We ran optPBE-vdW on Pt7NiGe4 (C2/m) and found that its cell volume per atom is 16 Å³ per atom.
When Ga5Al3TeSe7 (P3m1, trigonal) (at p = 1.5 GPa) is calculated with rev-vdW-DF2, the cell volume per atom is 25 Å³ per atom.
When Ba4Ni (Pm-3m, cubic) is calculated with HSE06 hybrid DFT, the bulk modulus B is 13 GPa.
When Cr3Se4 (P-1, triclinic) (under biaxial strain of +3% in the (001) plane) is calculated with HISS, the maximum local spin moment is 3.375 μ_B. In experiments on unstrained Cr3Se4 (C2/m), the ordered moment is 4 μB (for Cr, 4.2 K, Cr I site).